DFT results

A neutral Hf vacancy (9-fold site) in Hf2TaMoSi2 (space group Pmn21) (24-atom cell) was studied in optB86b-vdW, where its DOS within ~0.4 eV of EF equals 0.492 states/eV per atom.